Y8P3S4 [C2/m, No. 12], neutral P vacancy (site 1 of 2), 30-atom cell, from the pure elements by r2SCAN+SOC -> E_f 4.24 eV
Sc4Rh2NiGa [R-3m, No. 166] by PET-OMat-S (machine-learned potential) -> lowest q = 0 optical phonon frequency ν_opt (minus sign if imaginary) 79.00 cm^-1